Task: estimate the G0W0@ωB97X-D3(BJ)//ωB97X-D3(BJ) result for gaseous WF5(OH) (name: pentafluoro(hydroxo)tungsten) (remark: not checked against measurements).
Answer: binding energy of occupied level 1, counted from the highest, with levels of like energy grouped 14.1 eV, binding energy of occupied level 2, counted from the highest, with levels of like energy grouped 15.1 eV, binding energy of occupied level 3, counted from the highest, with levels of like energy grouped 15.7 eV, binding energy of occupied level 4, counted from the highest, with levels of like energy grouped 16.3 eV, binding energy of occupied level 5, counted from the highest, with levels of like energy grouped 16.8 eV and binding energy of occupied level 6, counted from the highest, with levels of like energy grouped 17.9 eV

Q: What does G0W0@ωB97X-D3(BJ)//ωB97X-D3(BJ) give for gaseous InCl2Br (name: bromodichloroindium)?
A: The binding energy of occupied level 1, counted from the highest, with levels of like energy grouped is 11.4 eV.